At the r2SCAN molecular dynamics level, the recoil ejection of O from the surface of fluorinated (0001) surface of α-Al$_{2}$O$_{3}$ with 15.3 bridging F per nm² (kick 50° from the outward normal at a random open azimuth to the O atom, which has 4 O-Al bonds to the surface and lies 2.07 Å below the highest atom, 1.37 nm² cell at 0 K) (remark: not checked against measurements) shows an estimated outward kinetic energy E$_{k}$ retained by the oxygen atom after ejection by a recoil of 28.93 eV of 2.35 eV.